Formula  Space group  Case  Method  Result
Au5Cu4Ge  P4/mmm  -  HSE  average DOS within approximately ±0.2 eV of the Fermi level 0.228 states/eV per atom
V5Ru2  No. 12  -  BEEF-vdW  average DOS within approximately ±0.2 eV of the Fermi level 0.683 states/eV per atom
CaYPt2  No. 123  -  vdW-DF-C09  average DOS within approximately ±0.2 eV of the Fermi level 0.419 states/eV per atom; average band velocity magnitude at EF 7.465 10⁵ m/s
TaNiSi  P-62m  (10-10) surface, 15.9 Å film  BEEF-vdW  average DOS within approximately ±0.2 eV of the Fermi level 0.771 states/eV per atom